Calculated properties

zinc-blende BAs, Cr substitutional on B, charge q = 0, 2S = 3 | DFT-r2SCAN (remark: rough, as an atom is too loosely held to be harmonic) | bond-stretching force constant k between Cr and its nearest As neighbor: 13.5 eV/Å² | bond-stretching force constant between chromium and each of its 2nd to 4th closest arsenic atoms: 12.3 eV/Å²